Simulation summary

r2SCAN on r2SCAN+rVV10 geometries predicts that a (001)-cut slab of alpha-PbO2-type TiO2 (Pbcn) with 2 cationic layers and vacuum on both sides (indexed on a 4.5 × 5.5 × 4.9 Å cell, bare) (remark: not checked against measurements; the film left that phase as it relaxed, and what it became depends on the search; these methods wrongly put other TiO2 phases below rutile) has a ΔE vs. bulk rutile (P42/mnm) of 859.9 meV per cation.